crystal & symmetry & theory & m$_e$* [m_e] \\
\hline
BaZn2P2 & Pnma & r2SCAN meta-GGA & 0.38 \\